bare p(2×2) buckled-dimer (100) surface of silicon modified by adding 6.8 chlorine atoms per square nanometer, recoil ejection of SiCl from the surface, 1.18 nm² cell, 0 K, one simulation of a 9.526 eV kick along the outward normal to the whole SiCl unit, which is anchored by 3 Si-Si bonds and whose Si sits 1.94 Å below the top atom by r2SCAN molecular dynamics -> PE gain (t = 9.72 fs) 0.94 eV, PE gain (t = 20.2 fs) 2.77 eV, PE gain (t = 33.85 fs) 4.80 eV, PE gain (t = 50.62 fs) 6.03 eV, PE gain (t = 69.29 fs) 6.54 eV, PE gain (t = 91.63 fs) 6.56 eV